Formula & Space group & Functional & Energy of formation [eV/atom] \\
\hline
hexagonal MoTa$_{2}$SnS$_{6}$ & #182 & GGA-PBEsol & -1.04 \\
ScHfIr2BiTe & I-4 & r2SCAN meta-GGA & -0.86 \\